Task: estimate the r2SCAN+SOC result for the (100) surface plane of HfPtSr (P4/nmm) (4.7 Å thick film).
Answer: mean density of states in a window of roughly ±0.2 eV centred on EF 0.659 states/eV per atom

Task: estimate the PBEsol result for a neutral N vacancy (site 8 of 8) in Sc4InGa3N8 (P3m1) (48-atom cell, from the pure elements).
Answer: energy of formation 3.2 eV

Q: What does PBEsol give for O₅SbSrV (P1̄)?
A: The formation energy from the elements is -2.4 eV per atom.

Task: estimate the BEEF-vdW result for Sc2Co3Cu3Au (Cm) (remark: doubtful: it includes the strain energy of another functional's geometry).
Answer: alloy formation enthalpy from the Fmmm parent compounds Sc₂Co₃Cu₄ and Sc₂Co₃Au₄ -14.65 meV per atom

Task: estimate the r2SCAN+rVV10 result for Zr2RhAu6 (C2/m) (remark: doubtful: it includes the strain energy of another functional's geometry).
Answer: formation energy from the elements -0.5 eV per atom

Task: estimate the r2SCAN+rVV10 result for Fe substituting for Co in MoRuCoAl9 (R3) (1 in 4).
Answer: mean density of states in a window of roughly ±0.4 eV centred on EF 0.260 states/eV per atom, spin polarization P close to the Fermi level -25.98 %, total magnetization of the cell 6.636 μB and maximum spin magnetic moment on a single atom 2.551 μB

Q: What does HSE06 give for the (101) surface plane of Al₄Cr₂Zr (I4/mmm) (3.9 Å thick film) (remark: doubtful: it includes the strain energy of another functional's geometry)?
A: The γ_surf is 1.7 J/m^2.

Task: estimate the DD-RSH-CAM result for Mo substituting for Zr in ZrSe3 (P21/m) (1 in 12) (remark: doubtful: a hybrid seldom loses a moment, so this one has probably kept a false state from its start).
Answer: total magnetization of the cell 0.000 μB and maximum spin magnetic moment on a single atom 1.025 μB

Task: estimate the HSE06+D3(BJ) result for a neutral bromine interstitial (Brᵢ) in BrIPb (R3̄m) (24-atom supercell, referenced to the pure elements) (remark: doubtful: it includes the strain energy of another functional's geometry).
Answer: energy of formation 0.8 eV

Task: estimate the r2SCAN result for the (001) surface of ScGe (Pnma) (5.4 Å film).
Answer: ⟨dNN⟩ 2.647 Å, extent of the slab's atomic coordinates along the surface normal 4.262 Å and shortest interatomic distance 2.603 Å

Task: estimate the PBEsol result for the (100) surface plane of AuPdSb₂Sn₆ (C2) (5.8 Å thick film) (remark: doubtful: the cells may differ in a second way, such as a distortion that only some of them made, so their differences needn't come from the stated change).
Answer: work function 3.9 eV

Q: What does LDA give for sulfur incorporated on the nitrogen sublattice (S_N) (site 5 of 6) in Al₃GaN₆Sc₂ (P3m1) (1 out of 24) (remark: doubtful: it includes the strain energy of another functional's geometry)?
A: The substitutional energy is 2.8 eV.